Calculated properties

We ran vdW-DF-cx on AlO3Y [P3m1, trigonal] (at 6 GPa) and found that its lowest optical phonon at the zone centre (negative if imaginary) is 161.2 cm⁻¹. We ran DFT-PBEsol on beta-MnNi (at 1.5 GPa) and found that its density of states within about 0.2 eV of the Fermi level is 0.775 states/eV per atom, its mean Fermi velocity is 3.458 10⁵ m/s, its spin polarisation near the Fermi level is -63.49 % and its largest spin moment on one atom is 3.321 μB.